Calculated properties

transition-state theory on rev-vdW-DF2//r2SCAN+rVV10 (no better than guessing on published processes) gives the initial uptake of tricarbonyl(trimethylenemethane)ruthenium after the inhibitor butanethiol (100 Pa; a full layer wherever it stays) on bare TiSi2(001) (C54 phase) vs OH-terminated amorphous SiO2 (4.1 groups/nm²) (precursor gas at 10 Pa) (remark: this method missed its lab check on sticking probabilities; first steps on ideal surfaces, not a film's selectivity; one patch of a glass that a learned potential made; the limits are for a further step that takes 1 s or no time; the reference surface relaxed to a lower form; the slab has a lower form; this approach missed its lab check on selectivity; uptake on TiSi2(001) is rough) a lower bound of log10 of the TiSi2(001)-to-SiO2 uptake-rate ratio at 250 °C of -33.1, a lower bound of log10 of the TiSi2(001)-to-SiO2 uptake-rate ratio at 350 °C of -27.9, an upper bound on log10(r_TiSi2(001)/r_SiO2) at 250 °C of -30.7 and an upper bound on log10(r_TiSi2(001)/r_SiO2) at 350 °C of -23.8.